First-principles data

When a Si_C center (site 2 of 2) in WNb4C2N3 [P3m1, #156] (25% Si) is calculated with DFT (r2SCAN), the a-axis lattice constant is 2.962 Å, the c-axis length is 15.03 Å, the mean distance between the dopant and its 6 nearest neighbours is 2.700 Å and the volume change per atom is 4.067 %. When Zr3Hf2BN4 [C2/m, #12] is calculated with DFT (r2SCAN), the volume is 12.3 Å³ per atom. We ran DFT (LDA) on a (110)-oriented surface of SnPo [F-43m, #216] (5.1 Å film) and found that its ionization potential (IP) is 4.83 eV. When the (100) surface of TlNiO3 [Pnma] (5.3 Å film) is calculated with hybrid DFT (HSE06), the theoretical VBM–CBM gap is 1.29 eV. We ran DFT (PBEsol) on an I_Se center (site 1 of 3) in La8As3Se5 [R-3m, #166] (1 in 10) and found that its near-Fermi-level density of states (DOS, window half-width ≈ 0.4 eV) is 0.497 states/eV per atom. When Zn substituting for Hg in Cu2HgSnTe4 [I-42m] (1 in 4) is calculated with PET-MAD-S 1.6 (machine-learned potential), the substitutional energy is -0.68 eV. We ran DFT (LDA) on the (110) surface of MgScZnIn [F-43m] (7.2 Å film) and found that its near-Fermi-level density of states (DOS, window half-width ≈ 0.2 eV) is 0.615 states/eV per atom. When a Nb_Cu center in stannite ZnCu2GeTe4 (1 in 8) is calculated with r2SCAN+D3(BJ)-ATM (remark: doubtful: the moment doesn't fit the electron count, so bands are partly filled on this k-mesh), the total spin magnetic moment of the cell is 0.818 Bohr magnetons and the largest atomic spin magnetic moment is 0.844 Bohr magnetons. We ran DFT (LDA) on Ti5VGa6 [Immm] and found that its near-Fermi-level density of states (DOS, window half-width ≈ 0.4 eV) is 0.702 states/eV per atom. We ran DFT (r2SCAN) on a (101)-oriented surface of Cu7Ag2 [I4/mmm, #139] (10.9 Å film) and found that its mean nearest-neighbour distance is 2.504 Å, its z_max − z_min of the slab's atomic positions is 10.25 Å and its shortest interatomic distance is 2.424 Å. We ran hybrid DFT (HSE06) on BiRhBaO6 [P312, #149] and found that its theoretical electronic gap between occupied and empty levels is 1.191 eV and its largest atomic spin magnetic moment is 1.142 Bohr magnetons. We ran rMS-RPBEl on a K_W center in AlWO4 [Cmmm, #65] (1 in 4) (remark: doubtful: it includes the strain energy of another functional's geometry) and found that its substitutional energy is 4.41 eV.